crystal	space group	case	functional	remark	result	experiment
Ge2SbTe4	C2/m	(110) surface, 7.8 Å film	LDA	doubtful: it includes the strain energy of another functional's geometry	surface energy γ 0.44 J/m^2	-
HfTiSnSe3S3	Cm	-	HSE06+D3	-	energy of mixing ΔE_mix (reference states: HfTiSnS6 and HfTiSnSe6, both in space group Cm) 14.69 meV/atom	-
Zn7S2Te5	R3m	-	HSE06	-	cell length a 4.209 Å; c lattice constant 72.11 Å	-
MgHf2In3	Cmmm	substitutional Al impurity at the Mg site (AlMg), substituted fraction x = 1/6	r²SCAN+SOC	-	density of states within about 0.4 eV of the Fermi energy 0.365 states/eV per atom	-
Y2InSn2	P4/mbm	(100) surface, 15.4-Å-thick slab	PBEsol	-	work function Φ 3.41 eV	-
La6GeP2Te3	P-1	neutral La vacancy (VLa) (next to 2 Ge, 1 P and 3 Te), 36 atoms per supercell	r²SCAN	doubtful: the average over energy may be far from the value at the Fermi level itself, and can even change the other way	density of states within about 0.4 eV of the Fermi energy 0.328 states/eV per atom	-
CaCoSb2	-	(101) film, about 8 Å thick (on the ordered crystal's own axes)	TASK	-	density of states within about 0.2 eV of the Fermi energy 0.555 states/eV per atom; degree of spin polarisation around EF -15.36 %	-
NbPtS2Se2	Pm	two-dimensional crystal, 2-layer	HSEsol	doubtful	work function Φ 5.17 eV	-
Ag2S	P212121	(001) surface, 3.5-Å-thick slab	PBEsol	-	computed direct gap Eg,dir 0.836 eV	bulk Ag2S (P21/c): band gap 0.92 eV
In3Te4	R-3m	substitutional Rh impurity at the In site (RhIn) (site 2 of 2), substituted fraction x = 1/12	rVV10	-	density of states within about 0.4 eV of the Fermi energy 0.349 states/eV per atom	-
LuOF	R-3m	-	HSE06	-	computed E_gap 6.87 eV	-
InAl5P2As4	P1	neutral Al-on-As antisite (site 1 of 4), 24-atom cell, from the pure elements	r²SCAN+D3(BJ)-ATM	-	formation energy E_f 4.10 eV	-